First-principles data

r²SCAN run on Ag1 Sr2 (C2/m) finished: Re(ε) at 633 nm = -7.3, imaginary part of the dielectric constant at a wavelength of 633 nm = 6.3
r²SCAN run on Ge1 Mn3 Ta2 (P63/mmc) finished: Re(ε) at 633 nm = 1.9, imaginary part of the dielectric constant at a wavelength of 633 nm = 25
r²SCAN run on Sr2ScIr4Ge3 (P-4m2) finished: Re(ε) at 633 nm = 4.7, imaginary part of the dielectric constant at a wavelength of 633 nm = 14
r²SCAN run on Al2 Sc1 Y1 (Fm-3m) finished: Re(ε) at 633 nm = 1.3, imaginary part of the dielectric constant at a wavelength of 633 nm = 31
r²SCAN run on Pt1 Si3 Y2 (Imm2) finished: Re(ε) at 633 nm = 2.2, imaginary part of the dielectric constant at a wavelength of 633 nm = 13
r²SCAN run on As2 Pd4 Zr1 (P42/mnm) finished: Re(ε) at 633 nm = -3.4, imaginary part of the dielectric constant at a wavelength of 633 nm = 17
r²SCAN run on Au3 Ca2 Sn2 (R-3m) finished: Re(ε) at 633 nm = -2.6, imaginary part of the dielectric constant at a wavelength of 633 nm = 22
r²SCAN run on Pd6SiAs2 (P-62m) finished: Re(ε) at 633 nm = 3.3, imaginary part of the dielectric constant at a wavelength of 633 nm = 25